Calculated properties

Compound  Space group  Theory  Result
Rb2WBr5Cl  Fmm2  r2SCAN+U+rVV10  nearest neighbours (W–Cl) 2.37 Å; nearest neighbours (W–Br) 2.53 Å; nearest neighbours (Rb–Br) 3.60 Å
Sr2GaGe3  No. 8  r2SCAN  nearest neighbours (Ga–Ge) 2.51 Å; nearest neighbours (Ge–Ge) 2.54 Å; nearest neighbours (Sr–Ge) 3.17 Å
Ta2Ni3Ge  P63/mmc  r2SCAN  nearest neighbours (Ni–Ni) 2.38 Å; nearest neighbours (Ni–Ge) 2.41 Å; nearest neighbours (Ta–Ni) 2.78 Å
Zr6CoRh2  No. 38  r2SCAN  nearest neighbours (Zr–Co) 2.55 Å; nearest neighbours (Zr–Rh) 2.59 Å
Y8BTe3Se3  No. 166  r2SCAN+rVV10  nearest neighbours (Y–B) 2.59 Å; nearest neighbours (Y–Se) 2.82 Å; nearest neighbours (Y–Te) 3.07 Å
Rb2LiUS4  No. 10  r2SCAN+rVV10  nearest neighbours (U–S) 2.53 Å; nearest neighbours (Li–S) 2.68 Å; nearest neighbours (Rb–S) 3.24 Å
Y8Ge3Te4Se  No. 166  r2SCAN+rVV10  nearest neighbours (Y–Ge) 2.86 Å; nearest neighbours (Y–Se) 2.94 Å; nearest neighbours (Y–Te) 3.08 Å
SrFe2AsN  No. 63  r2SCAN  nearest neighbours (Fe–N) 1.84 Å; nearest neighbours (Fe–As) 2.51 Å; nearest neighbours (Sr–N) 2.69 Å